Substitutional F on the O site neighboring substitutional Y on the Zr site (F_O–Y_Zr) in monoclinic O₂Zr [P2₁/c, no. 14] (charge -1, spin 1/2, on the O site with 3 Zr at a mean 2.09 Å, about C1 symmetry, nucleus: Zr with 7 O at 2.05 to 2.30 Å, 3.31 Å from the atom with the most spin) was studied in PBEsol on HSE06 geometries (remark: hardly checked against measurements for such a metal; the orbital term is left out, and may be large; the isotropic part lacks core polarization), where its axial hyperfine parameter b of ⁹¹Zr (defined by A∥ = a + 2b) equals -2.19 MHz.